Calculated properties

PBEsol predicts that yttrium-doped Hf0.5Zr0.5O2 in the polar Pca2_1 phase, Y on 6.25% of cation sites with compensating V_O on 1.56% of O sites (ε = 0% (biaxial), (111) film, Hf15Zr15Y2O63 SQS supercell, uniform P reversal, oxygen moving across the cation planes via a Pbcm structure) (remark: not checked against measurements) has a transition-state energy for polarization switching, relative to the initial polar state of 150.0 meV per formula unit, an energy difference between the reversed and initial states at fixed dopant positions of 3.3 meV per formula unit and a spontaneous polarisation along c, taken as half the switched charge of 66.4 μC cm⁻².